{"formula": "O4 Ti1 V1", "sg": "P2/c, No. 13", "case": "start: HSE06", "xc": "spin-polarised G₀W₀@HSE06 (with r2SCAN+U's spin-orbit coupling added)", "fundamental gap from one-shot GW on top of HSE06 including spin–orbit effects [eV]": 1.75, "CBM spin splitting (G0W0+SOC, HSE06 starting point) [eV]": 0.61, "HSE06+G0W0+SOC energy of the lowest empty d level relative to the conduction band minimum [eV]": 0.00}
{"formula": "Mg2 O4 V1", "sg": "I4_1/amd, No. 141", "xc": "r2SCAN", "remark": "the magnetic order is undecided", "net spin moment [μB/atom]": 0.14}